Calculated properties

According to r²SCAN, Si interstitial in a-Ta39Al14N47 (relaxed from the largest voids, mean over sites) (remark: not checked against measurements; a learned potential made the glass) has an insertion energy relative to bulk Si of 1.69 eV.
According to transition-state theory on HSE06-D3(BJ)//r2SCAN+rVV10, the reaction N-H* + Ga(NMe2)3 → N-Ga(NMe2)2* + HNMe2 (first ligand exchange) on GaN(10-10) fully covered by NH2 on the top Ga sites and H on the top N sites, one per site (0.99 nm² cell) (remark: r2SCAN+rVV10 missed its lab check on barriers; the products lie above the transition state) has a log10(k/s⁻¹) from the adsorbed state at 100 °C of 3.9, a log10(k/s⁻¹) from the adsorbed state at 200 °C of 5.8, a log10(k/s⁻¹) from the adsorbed state at 300 °C of 7.1 and a log10(k/s⁻¹) from the adsorbed state at 400 °C of 8.0.
According to r2SCAN+rVV10, the reaction Si-CH3 + H2S → Si-SH + CH4 of one molecule with one Si-CH3 bond in organosilicate glass (SiCOH) with CH3/Si = 1/3 (Si30C10O55H30 model) (at one 1.84 Å bond picked as typical, with the attacked Si bonded to 3 O and 1 C, and the leaving C to 3 H and 1 Si at angles of 110°, 111° and 111° to the bond) (remark: barely checked against measurements; the glass is a bond-switching model; probably about 0.2 eV too low, to judge by coupled cluster on molecules; the saddle has a second imaginary mode) has a transition-state energy relative to the gas-phase molecule and pristine glass of 2.46 eV and a barrier height from the molecule's lowest-energy configuration adjacent to the bond of 2.82 eV.
At the r²SCAN level, N replacing O near the interface of an amorphous Al2O3 layer on amorphous In3GaZn2O8 (0.1 Å into the amorphous In3GaZn2O8 from interface 1, at a site bonded to 1 Al + 1 Ga + 1 In) (remark: one site in one model; includes a wider rearrangement of the stack; not converged with the cell's size; its depth differs with its charge; the same calculation in HSE06 missed its lab check) shows an effective correlation energy U_eff at charge state +1 of -0.88 eV.
At the HSE06 on r2SCAN geometries level, a Zn atom (bonded to 4 O; 3.51 Å from the defect) at an O vacancy holding one H (charge -1; as H on metal; the missing O was bonded to 1 In and 3 Zn; nearest metals Zn at 1.9 Å, Zn at 2.1 Å, Zn at 2.1 Å, In at 2.2 Å and Zn at 3.1 Å) in amorphous In-Zn oxide (In:Zn = 1:3) (remark: such values missed their lab check; a learned potential made the glass; it may ionize in a larger cell; metals trap two of the electrons, and in HSE06 such forms are almost never as stable as charge +1) shows a ⁶⁷Zn quadrupole coupling constant (C_Q) of 18.2 MHz.
According to LAK on r2SCAN geometries, a Ga atom (bonded to 4 O; 3.06 Å from the defect) at an O vacancy holding two H (charge 0; as two H on metals; the missing O was bonded to 1 In, 1 Ga and 1 Zn; nearest metals Zn at 1.8 Å, Ga at 2.1 Å, In at 2.6 Å, Ga at 3.1 Å and Ga at 3.2 Å) in amorphous indium gallium zinc oxide with an atomic ratio of In:Ga:Zn = 1:2:1 (remark: such values missed their lab check; a learned potential made the glass; the sign means little, as η is near 1) has a ⁷¹Ga quadrupolar coupling constant C_Q of 18.9 MHz.
According to r2SCAN-D4//ωB97X-D3(BJ), the gas-phase protolysis SiHCl2N(CH3)2 + HCl → SiCl3N(CH3)2 + H2 (remark: the same calculation in ωB97M-V missed its lab check on activation energies) has a H(TS) − H(separated reactants) at 298 K on the singlet (S = 0) surface of 128.4 kJ/mol.
At the HSE06+D3(BJ)//r2SCAN+rVV10 level, the clean m-WO3(001) surface with an adsorbed Cu_2 cluster (lowest form found, unreacted with the surface) (remark: the same calculation in r2SCAN+rVV10 missed its lab check; the program warned about an electronic state) shows a binding energy per atom relative to isolated adatoms (positive = bound) of -0.37 eV, an energy required to detach a single atom from the cluster onto the bare surface as an isolated adatom of -0.73 eV and a cluster binding energy per atom with respect to atoms in vacuum (> 0 if bound) of 2.31 eV.
At the ωB97M-V/SMD//B3LYP-D4 level, the third TS of the aqueous Si(OH)F2-OSiH3 + H3PO4 reaction (Si-O bond-breaking pathway, cluster model of SiO2) (6 further explicit waters, etchant at 1 mol/L, associative path; at this point: Si-O breaks) shows a Wiberg bond order between the central Si and the leaving O of 0.22, an IAO charge on the central Si atom of 2.01 e and a q_IAO(leaving O) of -0.86 e.
At the r2SCAN + harmonic transition-state theory level, a near-interface Si dangling bond with two O and one Si back-bonds at SiO2 on Si(111) (1.4 Å into the amorphous SiO2 from interface 1, total charge 0, reaction: Si• + H2O → Si-OH + H) (remark: one path at one site in one model; the bonds that change differ from those named; the released atom ends up bonded, not free; an end point may not be fully relaxed; only one step of a longer route, starting from an intermediate; only H's modes are counted; no tunnelling; not checked against measurements) shows a reverse H/D kinetic isotope effect at 125 °C of 2.8 and a reverse H/D kinetic isotope effect at 400 °C of 1.9.
According to RPBE//rev-vdW-DF2, the reaction Hf(N(CH3)2)Cp(NH)* → Hf(N(CH3)2)CpN* + H* on Hf/N-terminated HfN(100) (remark: the barrier may be too low, as DFT didn't follow the whole path) has a reaction barrier measured from the adsorbed reactant of 1.61 eV.
At the PBEsol ΔSCF on r2SCAN+rVV10 geometries level, a C atom (bonded to H and 2 C; one of 4 alike) of intact adsorbed MgCp2 on (-111)-oriented monoclinic ZrO2 after surface hydroxylation (4.5 × 10¹⁴ OH/cm² in bridging sites) (coverage 0.75 per nm²) (remark: not checked against measurements; partly dissociated, with a bond stretched by over 18%; a bond of the surface opens) shows a C 1s BE shift from Cp2Mg vapor (reference atom: C bonded to H, 2 C and Mg) of -2.12 eV.
According to rev-vdW-DF2, the reaction Rh(acac)(cod)* → Rh(acac)* + cod* on Rh(111) precovered with 0.6 acac per nm² (1.57 nm² cell, acac: acetylacetonate, cod: 1,5-cyclooctadiene) (remark: DFT didn't follow the whole path) has a r(Rh···C) of the scissile bond in the transition structure of 3.22 Å, a magnitude of the TS imaginary frequency with the slab atoms held fixed of 32 cm⁻¹, a net adsorbate charge at the transition state from Bader analysis of -0.07 e and a ZPE difference between transition state and initial state of -0.09 eV.
At the harmonic transition-state theory on rev-vdW-DF2 level, the reaction SiClN(C(CH3)(NCH(CH3)2))(CH(CH3)2)* → SiN(C(CH3)(NCH(CH3)2))(CH(CH3)2)* + Cl* on Ni/Si-terminated NiSi(010) (axes b < a < c) (remark: this method missed its lab check on barriers) shows a log10 k_fwd (s⁻¹) at 200 °C of 7.4, a log10 k_fwd (s⁻¹) at 300 °C of 8.4 and a log10 k_fwd (s⁻¹) at 400 °C of 9.0.
According to HSE06 on r2SCAN geometries, an O atom (bonded to 4 Zn; 3.77 Å from the defect) at an O vacancy (charge 0; the missing O was bonded to 2 Ga and 1 Zn; nearest metals Ga at 1.6 Å, Ga at 1.8 Å, Zn at 2.5 Å, Zn at 3.0 Å and Zn at 3.4 Å) in amorphous gallium zinc oxide with an atomic Ga:Zn ratio of 1:5 (remark: such values missed their lab check; a learned potential made the glass; the sign means little, as η is near 1) has a ¹⁷O quadrupole coupling C_Q (eQV_zz/h) of 2.76 MHz.
According to r²SCAN, B trapped at a vacancy of C in Ti2CN (I41/amd) (B next to 6 Ti) (remark: rough, from a coarse k-mesh) has a relaxation volume of 1.9 Å³.
According to LDA on r2SCAN+rVV10 geometries, a shorted capacitor of wurtzite AlN (0001) between Pt(111) electrodes (8 cation planes thick, fcc Pt strained to fit the film, abrupt single-domain model, with 1/3 N removed for each outermost cation at its top interface, polarized away from the top interface) (remark: not checked against measurements; an electrode reconstructed; an electrode reconstructed in the reference capacitor; includes any change in the interface's reconstruction) has an energy change from the stoichiometric interface (relative to N2 at 0 K, uncorrected) of 2.16 eV per N removed.
At the LAK ΔSCF on r2SCAN geometries level, an In atom (neighbours O at 2.10, 2.10, 2.12, 2.23 and 2.24 Å; nearest metal Zn at 2.98 Å; 2.97 Å from the defect) at an O vacancy (charge +2; the missing O was bonded to 2 In and 2 Zn; nearest metals Zn at 2.2 Å, Zn at 2.7 Å, In at 2.8 Å, In at 3.0 Å and Zn at 3.1 Å) in amorphous indium zinc oxide with an atomic In:Zn ratio of 1:2 (remark: not checked against measurements; a learned potential made the glass; without the cell's charged background, about 0.2 eV higher per unit of positive charge) shows an indium 3d core-level binding energy minus its mean value in the film without defects of 0.14 eV.
At the PBEsol on HSE06 geometries level, a substitutional Cr impurity at the Al site in aluminum nitride AlN (charge +2, spin 1/2, about Cs symmetry, nucleus: N with 1 Cr at 1.80 Å and 3 Al at 1.97 to 1.99 Å, 1.8 Å from the atom with the most spin, mean of 2 alike) shows an isotropic part of the nitrogen-14 hyperfine tensor of -3.22 MHz, a ¹⁴N dipolar HFCC A_dip (A∥ = A_iso + 2A_dip) of 2.13 MHz, a ¹⁴N quadrupole coupling constant e²qQ/h of -0.77 MHz and a spin-up minus spin-down electron count in the atom's Voronoi cell of 0.004 electrons.
According to HSE, Sc on Si's site next to a vacancy of Si in 4H-SiC (P63mc) (on the quasi-cubic site of Si and the quasi-cubic site of Si, net spin 2 μB at charge -1 and 3 μB at charge -2, in a metastable form at charge -2) (remark: the same atoms are lower as another defect; the spin is unsure; a lower electronic state was found; the pair isn't bound at some charges; the carrier changes its orbital on the way; one vibration describes it poorly; from an extrapolated curve; such barriers missed their lab check, and real ones can be far lower) has a classical electron-capture energy barrier from the crossing of the configuration-coordinate curves, initial charge -1 of 0.13 eV.
According to r2SCAN with semicore states, a Ga atom (bonded to 4 O at 1.80 to 1.89 Å) in amorphous indium gallium zinc oxide with an atomic ratio of In:Ga:Zn = 1:3:2 (defect-free, quenched sample 8) (remark: such values missed their lab check; a learned potential made the glass) has a ⁷¹Ga quadrupolar coupling constant C_Q of -17.8 MHz.
According to PBE0-D3(BJ)//ωB97X-D3(BJ), gaseous Pt(CO)3(CNMe) (name: tricarbonyl(methyl isocyanide)platinum) (remark: not checked against measurements) has a vertical ionisation energy (VIE) of 8.31 eV, an IE_ad of 7.36 eV, an EA (adiabatic, anion made up of loosely associated fragments) of 0.93 eV and a VDE of the anion (dissociated into weakly bound fragments) of 1.91 eV.
According to rev-vdW-DF2, the band of the Mo-O stretch of OH bonded to Mo (mixed with the torsion of OH bonded to Mo; 2 modes per cell) at the reacting site after the step O-MoOCl3* + H2O → O-MoOCl2(OH)* + HCl (earlier: MoOCl4 binds at O-H and loses Cl as HCl) on (101) surface of α-cristobalite SiO2 with 4.9 Q³ silanols/nm² (1.6 nm² cell) (remark: not checked against measurements; the product may have lower forms; less sure, as it couples to atoms that were held) has an absolute IR intensity A per cell (E-field perpendicular to the surface) of 9.7 km/mol.
At the HSE06 ΔSCF on r2SCAN+rVV10 geometries level, an F atom (in C5HF6O2; bonded to C; one of 6 alike) of reacted hexafluoroacetylacetone (enol) (split into C5HF6O2 (on Y) and H (on O)) on Y2O3(111) (bixbyite, hydroxylated, bridging OH: 3.1 nm⁻²) (coverage 0.52 per nm²) (remark: not checked against measurements; other products may be lower) shows a F 1s chemical shift relative to F bonded to C in gas-phase Hhfac, mean over 6 alike atoms of -1.53 eV.
According to HSE06 (partly with r2SCAN force constants) + T-matrix and Boltzmann transport, a vacancy on N's site in wurtzite InN (P63mc) (charge +1, no free-carrier scattering, 1e20 defects/cm³) (remark: the same calculation in r2SCAN missed its lab check on dopants that give free carriers; the defect's scattering is probably a little low; a lower structure may have been missed; this charge state may not be the stable one) has a κ_L (⊥ c, 300 K) of 44.0 W/mK and a κ_ph(300 K) along c of 45.3 W/mK.
According to HSE, a substitutional K impurity at the Nb site in ferroelectric LiNbO3 has a d_min(K–O), q = +4 of 2.54 Å, a magnitude of the K displacement from its lattice site for defect charge +4 of 0.49 Å, a d_min(K–O), q = +2 of 2.58 Å, a magnitude of the K displacement from its lattice site for defect charge +2 of 0.41 Å, a d_min(K–O), q = 0 of 2.39 Å and a magnitude of the K displacement from its lattice site for defect charge 0 of 0.44 Å.
According to r²SCAN, an ordered alloy with Mo on 1 of 8 Ti sites in TiN (Fm-3m) (neutral Ti7MoN8 cell of symmetry Fm-3m, in tension along [100], other stresses relaxed) (remark: not checked against measurements; earlier instabilities weren't tested; the pure host has one before its peak) has an ideal tensile strength (first maximum of the true stress) of 34.0 GPa and an engineering tensile strain at peak stress of 15 %.
According to GGA-PBEsol, the band of the symmetric Mo-Cl stretch of Cl bonded to three Mo (mixed with the symmetric W-Cl stretch of Cl bonded to Mo and W; one mode per cell) at the reacting site before the step WCl4* → WCl3* + Cl* (earlier: WCl5 dissociates at its bond to Cl) on bare Mo(110) (1.1 nm² cell) (remark: not checked against measurements) has an absolute IR intensity A per cell (E-field perpendicular to the surface) of 1.8 km/mol.
According to rev-vdW-DF2, the reaction Ir(CH2CHCH2)(CO)3(g) + 3/4 N2H4(g) → Ir(s) + 3/2 C2H4(g) + 3 CO(g) + H2(g) + 3/4 N2(g) (remark: this method missed its lab check, putting depositions too far uphill) has a ZPE-uncorrected reaction energy (electronic energies only) of 1.92 eV, a ΔG_rxn (200 °C, each gas at 1 bar) of -1.55 eV, a ΔG_rxn (300 °C, each gas at 1 bar) of -2.17 eV and a ΔG_rxn (400 °C, each gas at 1 bar) of -2.78 eV.
At the r²SCAN level, Ta substituting for Co at the coincidence interface of Si-terminated CoSi2(111) with N-terminated WC-type TaN(0001) (substituting for Co 0.5 Å from the interface plane, one solute atom per 0.86 nm², matched at 7:12 surface cells, rotated by 10.9°, TaN strained by -2.2% and -2.2%) (remark: not checked against measurements; an idealized interface, with no sites tried inside the TaN; may depend strongly on the coverage; a lower structure may exist; the clean interface may be only metastable) shows a segregation energy from its most stable form, off the lattice sites beside an empty Co site, in bulk CoSi2 (negative if bound) of -3.14 eV.
According to GGA-PBEsol, ZrO2 in the polar orthorhombic phase (space group Pca2_1, No. 29) with uncompensated V_O on 3.12% of O sites ((001) film at +2% biaxial strain, Zr32O62 cell, uniform polarization reversal through the tetragonal structure) (remark: not checked against measurements; an electronic state is unsure; the tetragonal structure is distorted) has an energy of the polarization-reversed state with respect to the starting state, for a fixed dopant arrangement of 0.2 meV per formula unit.
At the r²SCAN level, a Zn atom (bonded to 4 O; 2.66 Å from the defect) at an O vacancy (charge +2; the missing O was bonded to 3 Zn; nearest metals Zn at 2.1 Å, Zn at 2.7 Å, Zn at 2.7 Å, Ga at 3.2 Å and Zn at 3.3 Å) in amorphous gallium zinc oxide with an atomic Ga:Zn ratio of 1:2 (remark: such values missed their lab check; a learned potential made the glass; includes a lasting rearrangement of the glass) shows a ⁶⁷Zn quadrupole coupling constant (C_Q) of -24.0 MHz and a η (EFG) of 0.24.